Calculations on [Al(C₆H₄O₂)(H₂O)₄]+ in water (octahedral, singlet, ligand bound by 2 phenolic O; ligand, in any protonation state: catecholate) with ωB97M-V/SMD//B3LYP-D4 with no outer waters yield an intrinsic atomic orbital partial charge on aluminum of 1.50 e, an intrinsic atomic orbital charge on the catecholate ligand of -1.34 e, an average IAO charge per water ligand of 0.21 e and a partial charge on the most positive H atom from intrinsic atomic orbital analysis of 0.454 e.

Calculations on aqueous [AlF5(H2O)]²⁻ (octahedral, singlet) with ωB97M-V/SMD//B3LYP-D4 with no outer waters yield an intrinsic atomic orbital partial charge on aluminum of 1.50 e, an average net charge per F ligand from IAO population analysis of -0.73 e, an intrinsic atomic orbital (IAO) charge of the aqua ligand of 0.13 e and a partial charge on the most positive H atom from intrinsic atomic orbital analysis of 0.423 e.

With ωB97M-V/SMD//B3LYP-D4 with no outer waters, we obtain for [Al(C₆H₈N₃O₂)(H₂O)₃]²⁺(aq) (octahedral, singlet, ligand bound by 1 amine N, 1 carboxyl O and 1 ring N, protonated at ring N; ligand, in any protonation state: L-histidinate) an intrinsic atomic orbital partial charge on aluminum of 1.47 e, an intrinsic atomic orbital charge on the L-histidinate ligand of -0.15 e, an average IAO charge per water ligand of 0.23 e and a partial charge on the most positive H atom from intrinsic atomic orbital analysis of 0.459 e.

With ωB97M-V/SMD//B3LYP-D4 with no outer waters, we obtain for [Al(H₃SiO₄)(H₂O)₅]²⁺(aq) (octahedral, singlet, ligand bound by 1 O, protonated at O ×3; ligand, in any protonation state: silicate) an intrinsic atomic orbital partial charge on aluminum of 1.53 e, a sum of IAO partial charges over the atoms of the H₃SiO₄ ligand of -0.54 e, an average IAO charge per water ligand of 0.20 e and a partial charge on the most positive H atom from intrinsic atomic orbital analysis of 0.456 e.

With ωB97M-V/SMD//B3LYP-D4 with no outer waters, we obtain for the monoanion [AlF₃(OH)]⁻ in water solution (tetrahedral, singlet) an intrinsic atomic orbital partial charge on aluminum of 1.65 e, an average net charge per F ligand from IAO population analysis of -0.68 e, a partial charge on the hydroxide ligand from intrinsic atomic orbital analysis of -0.61 e and a partial charge on the most positive H atom from intrinsic atomic orbital analysis of 0.399 e.

Calculations on aqueous [Al(C6H4NO2)(H2O)4]²⁺ (octahedral, singlet, ligand bound by 1 carboxyl O and 1 ring N; ligand, in any protonation state: picolinate) with ωB97M-V/SMD//B3LYP-D4 with no outer waters yield an intrinsic atomic orbital partial charge on aluminum of 1.52 e, an intrinsic atomic orbital charge on the picolinate ligand of -0.43 e, an average IAO charge per water ligand of 0.23 e and a partial charge on the most positive H atom from intrinsic atomic orbital analysis of 0.460 e.

Calculations on [Al(C₅H₇O₂)₂(H₂O)₂]+ in water (octahedral, singlet, ligand bound by 4 carbonyl O; ligand, in any protonation state: acetylacetonate) with ωB97M-V/SMD//B3LYP-D4 with no outer waters yield an intrinsic atomic orbital partial charge on aluminum of 1.45 e, a mean intrinsic atomic orbital charge per acetylacetonate ligand of -0.43 e, an average IAO charge per water ligand of 0.20 e and a partial charge on the most positive H atom from intrinsic atomic orbital analysis of 0.447 e.

With ωB97M-V/SMD//B3LYP-D4 with no outer waters, we obtain for [AlCl(H₂O)₅]²⁺(aq) (octahedral, singlet) an intrinsic atomic orbital partial charge on aluminum of 1.41 e, an IAO charge q(Cl) of the ligand atom of -0.52 e, an average IAO charge per water ligand of 0.22 e and a partial charge on the most positive H atom from intrinsic atomic orbital analysis of 0.459 e.

With ωB97M-V/SMD//B3LYP-D4 with no outer waters, we obtain for [Al(C₄H₃O₆)(H₂O)₃]⁰(aq) (octahedral, singlet, ligand bound by 1 alcohol O and 2 carboxyl O, protonated at alcohol O; ligand, in any protonation state: L-tartrate) an intrinsic atomic orbital partial charge on aluminum of 1.46 e, an intrinsic atomic orbital charge on the L-tartrate ligand of -2.09 e, an average IAO charge per water ligand of 0.21 e and a partial charge on the most positive H atom from intrinsic atomic orbital analysis of 0.452 e.

With ωB97M-V/SMD//B3LYP-D4 with no outer waters, we obtain for aqueous [Al(C2H5O7P2)(H2O)4] (octahedral, singlet, ligand bound by 2 phosphoryl O, protonated at alcohol O and phosphoryl O; ligand, in any protonation state: 1-hydroxyethane-1,1-diphosphonate) an intrinsic atomic orbital partial charge on aluminum of 1.47 e, an intrinsic atomic orbital charge on the 1-hydroxyethane-1,1-diphosphonate ligand of -2.13 e, an average IAO charge per water ligand of 0.17 e and a partial charge on the most positive H atom from intrinsic atomic orbital analysis of 0.452 e.

Calculations on [AlCl₂(OH)(H₂O)₃]⁰(aq) (octahedral, singlet) with ωB97M-V/SMD//B3LYP-D4 with no outer waters yield an intrinsic atomic orbital partial charge on aluminum of 1.22 e, an average net charge per Cl ligand from IAO population analysis of -0.57 e, an average IAO charge per water ligand of 0.19 e, a partial charge on the hydroxide ligand from intrinsic atomic orbital analysis of -0.64 e and a partial charge on the most positive H atom from intrinsic atomic orbital analysis of 0.443 e.